First-principles data

Q: What does PET-OMAD-S (machine-learned potential) give for Pb3Hg3SeTeS4 (Cm)?
A: The volume is 28.4 Å³ per atom.

Q: What does rev-vdW-DF2 give for v$_{\mathrm{Se}}^{0}$ (4-fold site) in Sn$_{3}$TeSe$_{3}$ (No. 11) (28-atom cell, from the pure elements) (remark: doubtful: it includes the strain energy of another functional's geometry)?
A: The formation enthalpy is 0.90 eV.

Q: What does HSE06 give for Pb substituting for Al (site 3 of 4) in In3Al4P6As (Cm) (1 in 12)?
A: The energy of substitution is 2.57 eV.

Task: estimate the r2SCAN+SOC result for Sr$_{2}$AuAg$_{3}$Al$_{4}$ (No. 21).
Answer: electronic density of states near the Fermi level (within about 0.4 eV) 0.452 states/eV per atom

Q: What does r²SCAN give for Pd$_{\mathrm{Ag}}$ in Ca$_{3}$Ag$_{2}$Al$_{7}$ (No. 166) (1 in 8)?
A: The electronic density of states near the Fermi level (within about 0.4 eV) is 0.370 states/eV per atom.

Task: estimate the r2SCAN-L result for S$_{\mathrm{B}}$ in YRh$_{3}$B$_{2}$ (No. 191) (1 in 12) (remark: doubtful: it includes the strain energy of another functional's geometry).
Answer: energy of substitution 0.01 eV

Q: What does r2SCAN-L give for AgIn8 (I4/mmm)?
A: The electronic density of states near the Fermi level (within about 0.2 eV) is 0.450 states/eV per atom.

Q: What does PBEsol give for a neutral Sc vacancy (next to 12 Al and 4 Sc) in LaSc3Al8 (Cm) (36-atom cell)?
A: The electronic density of states near the Fermi level (within about 0.4 eV) is 0.578 states/eV per atom.

Q: What does r²SCAN give for v$_{\mathrm{Fe}}^{0}$ in ScFe$_{2}$CP (No. 63) (30-atom cell)?
A: The electronic density of states near the Fermi level (within about 0.4 eV) is 0.532 states/eV per atom.

Q: What does PBEsol give for SrS$_{3}$(100) (No. 41) (6.7 Å film)?
A: The surface formation energy is 0.31 J m⁻².

Task: estimate the r²SCAN result for Ti$_{3}$Ru(010) (No. 63) (4.4 Å film).
Answer: calculated energy gap 0.00 eV

Task: estimate the HSE06 result for ordered Ta$_{0.5}$Nb$_{0.5}$W$_{2}$ (No. 164).
Answer: calculated energy gap 0.00 eV

Task: estimate the r²SCAN result for InAl$_{3}$Sb$_{2}$As$_{2}$ (No. 1).
Answer: electron effective mass 0.12 m_0

Task: estimate the HSE06+D3(BJ) result for O substituting for Se in skippenite (Bi2Se2Te) (R-3m) (1 in 14).
Answer: energy of substitution -0.39 eV

Q: What does N12 give for Ga$_{\mathrm{Cu}}$ (site 2 of 2) in famatinite-type Cu$_{3}$SbSe$_{4}$ (1 in 12) (remark: doubtful: it includes the strain energy of another functional's geometry)?
A: The energy of substitution is -0.42 eV.

Task: estimate the r²SCAN result for Bi$_{2}$WO$_{6}$ (No. 41).
Answer: calculated largest E$_{g}$ near the Fermi energy 2.524 eV and calculated electronic gap between occupied and empty levels 2.524 eV

Task: estimate the HSE06 result for Ag$_{2}$HgSiSe$_{3}$Te (No. 8).
Answer: lattice constant a 8.505 Å, cell parameter along the b axis 8.375 Å, length of lattice vector c 7.421 Å, D$_{calc}$ 6.138 g/cm^3, average distance from each atom to its closest neighbor 2.462 Å and angle β between the conventional lattice vectors a and c 124.1 °

Q: What does PBEsol give for Mn$_{4}$C (No. 221) (remark: doubtful: a reported test of magnetic order or of stability may not show what is said of it)?
A: The maximum local spin moment is 3.136 μB.

Task: estimate the OFR2 result for H$_{\mathrm{O}}$ (site 2 of 4) in BiIO$_{4}$ (No. 29) (1 in 16) (remark: doubtful: it includes the strain energy of another functional's geometry).
Answer: energy of substitution 3.01 eV

Q: What does PBEsol give for YScZnIn (No. 216)?
A: The formation energy from the elements is -0.43 eV atom⁻¹.

Q: What does LAK give for Ba2Sr2IrS6 (R32)?
A: The formation energy from the elements is -1.79 eV atom⁻¹.

Q: What does HSE06 give for Ta substituting for Hf in full-Heusler HfNi2Sn (Fm-3m) (1 in 8) (remark: doubtful)?
A: The energy of substitution is 1.05 eV.

Q: What does PBEsol give for Ag$_{5}$BiTe$_{6}$ (No. 12)?
A: The electronic density of states near the Fermi level (within about 0.4 eV) is 0.516 states/eV per atom, the isotropic shear modulus μ (Hill approximation) is 21.86 GPa, the Young's modulus E in the Hill approximation is 59.31 GPa, the Poisson's ratio (Voigt–Reuss–Hill average) is 0.357, the polycrystalline P-wave velocity is 3.420 km s⁻¹ and the transverse sound velocity v$_{t}$ of the polycrystalline aggregate is 1.614 km s⁻¹.

Q: What does HSEsol give for a (001)-oriented film of VPt$_{3}$ (about 9 Å thick ({0001} on the underlying hexagonal axes), with Rh for the outermost Pt)?
A: The WF is 5.24 eV.